Computed values

r²SCAN run on Cl substituting for Co at the Σ3 (112)[1-10] symmetric tilt grain boundary of fluorite CoSi2, segregant areal density 0.96 nm^-2 (remark: not checked against measurements) finished: lowest segregation energy relative to the same kind of site in bulk CoSi2 (negative if bound) = -0.38 eV